DFT results

Crystal, Space group, Theory, K0 [GPa]
La6Sb4O12Se3, "Fd-3m, No. 227", r2SCAN, 89